Computed values

Compound  Symmetry  System  Method  Remark  Result
β-Ga$_{2}$O$_{3}$  -  ($\mathrm{Zr_{Ga}}$ + $\mathrm{In_{Ga}}$) complex  HSE06  -  net spin moment (charge +1) 0 μB
GaVO4  C2/m  F on O's site, site 4i at 0.37 0 0.3  r2SCAN with HSE06 band edges  further charges may be stable  zero phonon line (hole capture at charge 0) 2.92 eV; relaxation energy (hole capture at charge 0) 0.78 eV; mean phonon energy (hole capture at charge 0) 83 meV; lower bound on the Huang Rhys factor (hole capture at charge 0) 9.4; classical barrier to nonradiative capture (hole capture at charge 0) 1.47 eV; emission peak if radiative (hole capture at charge 0) 2.14 eV
HfSnO$_{4}$  #65  $\mathrm{Er_{Hf}}$  r2SCAN with HSE06 band edges  further charges may be stable  emission width at 300 K (electron capture at charge 0) 0.66 eV
Ba$_{2}$Ca(BO$_{3}$)$_{2}$  #12  $\mathrm{Vac_{Ba}}$  r2SCAN with HSE06 band edges  further charges may be stable  unpaired electrons (charge -1) 1; unpaired electrons (charge -2) 0.00
BaAgTeF  #129  $\mathrm{Vac_{Te}}$  r2SCAN+rVV10 with HSE06 band edges  -  zero phonon line (hole capture at charge -1) 2.09 eV; relaxation energy (hole capture at charge -1) 0.64 eV; emission peak if radiative (hole capture at charge -1) 1.45 eV; emission width at 300 K (hole capture at charge -1) 0.43 eV
Ge(SeO$_{3}$)$_{2}$  #205  $\mathrm{Cl_{O}}$  r2SCAN with HSE06 band edges  -  emission width at 300 K (hole capture at charge 0) 0.67 eV
CaBi$_{2}$(021) surface  #63  outermost layer Bi, subsurface Bi and Ca  r2SCAN+rVV10  -  tensile surface stress averaged over directions 1.0 N/m
Sr$_{2}$Zr$_{7}$O$_{16}$  #148  $\mathrm{Vac_{Zr}}$, 18f site at (0.0, 0.37, 0.89), most favorable growth conditions for the defect  r2SCAN with HSE06 band edges  -  formation energy with Fermi level in mid gap 2.28 eV
RbK2PdF5  P4/mbm  (100) surface, ending in K over 2 F  r2SCAN  -  surface energy 0.36 J/m²
Li$_{2}$Cu$_{2}$TeO$_{6}$(001) surface  #12  outermost layer a half layer of Li, subsurface 2 O, pattern: 1 of 2 that end so, from the bulk band edges  r2SCAN  -  ionization potential 4.32 eV
C7H12Li2O11S  P-1  (1-10) surface, ending in O over H, from the bulk band edges  r2SCAN+rVV10  -  ionization potential 5.98 eV
21R-SiC  R3m  C vacancy, site 3a at 0 0 0.13, in the growth that favours it most  r2SCAN with HSE06 band edges  -  formation energy with Fermi level at valence band top (charge +2) 0.46 eV; formation energy with Fermi level at valence band top (charge +1) 2.18 eV; formation energy with Fermi level at valence band top (charge 0) 4.26 eV; formation energy with Fermi level at valence band top (charge -1) 7.05 eV; formation energy with Fermi level at valence band top (charge -2) 9.99 eV
chalcopyrite ZnGeP$_{2}$  #122  $\mathrm{Zn_{Ge}}$, at the chemical potential limit most favorable to the defect  r2SCAN with HSE06 band edges  -  formation energy with Fermi level in mid gap 0.38 eV
La2W3O12  C2/c  (11-1) surface, ending in half a plane of O over O, O, WO, half a plane of O and La, from the bulk band edges  HSE06  -  ionization potential 9.56 eV
YAG (Y$_{3}$Al$_{5}$O$_{12}$)  -  $\mathrm{Mo_{Y}}$, at the chemical potential limit most favorable to the defect  r2SCAN with HSE06 band edges  -  formation energy with Fermi level at valence band top (charge +3) -5.07 eV; formation energy with Fermi level at valence band top (charge +2) -4.16 eV; formation energy with Fermi level at valence band top (charge +1) -1.96 eV; formation energy with Fermi level at valence band top (charge -1) 7.69 eV
Ti3AlC4  Pm-3m  neutral C vacancy, site 3d at 0.5 0 0, C-rich  r2SCAN  -  unrelaxed formation energy -0.44 eV; change of net moment 0.0 μB
Zr$_{3}$Pd$_{4}$(14$\bar{5}$0) surface  #148  outermost layer Pd, subsurface Zr  r2SCAN  -  outer atoms move out from slab middle (Pd) -0.28 Å
Ba$_{3}$NF$_{3}$  #11  $\mathrm{S_{F}}$, Wyckoff 2e, x = 0.65, y = 0.25, z = 0.61  HSE06  further charges may be stable  transition level above valence band (0/-1) 0.61 eV; transition level below conduction band (0/-1) 1.66 eV
Ta4Zn3  P6/mmm  (10-10) surface, ending in half a plane of Ta over 2 Zn and, on the other side, ending in half a plane of Ta over Ta2Zn  r2SCAN  -  mean surface energy 2.64 J/m²; mean tensile surface stress averaged over directions 1.8 N/m
YScO$_{3}$  #62  $\mathrm{Sc_{Y}}$  HSE06  -  transition level above valence band (0/-1) 5.52 eV; transition level below conduction band (0/-1) 0.81 eV; transition level above valence band (-1/-2) 5.96 eV; transition level below conduction band (-1/-2) 0.37 eV
intermetallic IrBi2  C2/m, #12  -  r2SCAN+rVV10  -  energy of formation -0.01 eV per atom
CsOH  #62  $\mathrm{C_{O}}$  r2SCAN with HSE06 band edges  further charges may be stable  transition level above valence band (+2/+1) 3.19 eV; transition level below conduction band (+2/+1) 2.23 eV; transition level above valence band (+1/0) 3.62 eV; transition level below conduction band (+1/0) 1.81 eV; transition level above valence band (0/-1) 4.20 eV; transition level below conduction band (0/-1) 1.23 eV
CsH$_{5}$P$_{2}$O$_{6}$  #15  $\mathrm{Vac_{H}}$, 8f site at (0.19, 0.43, 0.4), in equilibrium with the host's decomposition products  r2SCAN with HSE06 band edges  By its imaginary polar vibration the perfect crystal would distort at 0 K, and these numbers are for the undistorted form  formation energy with Fermi level in mid gap 0.68 eV
InGaZnO$_{4}$  #10  ($\mathrm{N_{O}}$ + $\mathrm{Mg_{Zn}}$) complex, alloy with ordered site occupancy  HSE06  Mg_Zn–N_O(+4) has rearranged away from the named sites; Mg_Zn–N_O(+4) may not be converged; N_O(+4) may not be converged  binding energy (positive if they attract) (Mg_Zn(0) + N_O(+4) → Mg_Zn–N_O(+4)) -0.67 eV